First-principles data

compound; case; method; remark; result
short-circuited TiN(111)/Hf₀.₅Zr₀.₅O₂(001)/TiN(111) capacitor with a polar Pca2_1 film and Ti-terminated electrodes; t = 8 cation layers, ordered alloy, B1 TiN strain-matched to the film, abrupt monodomain model, P = 0 for cubic fluorite, 1/2 excess N per outermost cation at the top interface, P pointing from top to bottom; PBEsol with a finer k-mesh on r²SCAN+rVV10 geometries; "the same calculation in HSE06 missed its lab check; the film became distorted at an interface"; n-type Schottky barrier with polarisation pointing towards the interface 0.29 eV
wurtzite Al₀.₆₇Sc₀.₃₃N(0001) thin-film capacitor with its top and bottom Mo(110) electrodes shorted together; 8 cation planes thick, ordered alloy with zigzag chains of the rarer cation, bcc Mo strained to fit the film, abrupt single-domain model, with Al in place of all the outermost cations at its top interface, polarized toward the top interface; r²SCAN+rVV10; the same calculation in HSE06 missed its lab check; "Φ_n (P pointing away from the interface) 0.93 eV; n-type Schottky barrier with polarisation pointing towards the interface 1.36 eV; Schottky barrier for holes Φ_Bp (P away from the contact) 2.34 eV; hole Schottky barrier height with polarization pointing toward the interface 1.92 eV"